## magnesium copper hafnium telluride MgCu$_{2}$HfTe$_{4}$ (I-42m, tetragonal)
PET-OMat-S+D3(BJ) (machine-learned potential) results
G$_{VRH}$: 10.64 GPa
polycrystalline Young's modulus (Hill): 29.88 GPa
elastic modulus C$_{11}$: 59.82 GPa
elastic modulus C$_{12}$: 47.82 GPa
elastic modulus C$_{13}$: 46.97 GPa
elastic modulus C$_{33}$: 65.51 GPa

## disilicon hexaiodide (SiI$_{3}$) (R-3, rhombohedral)
HSE06+D3 results
K$_{0}$: 4 GPa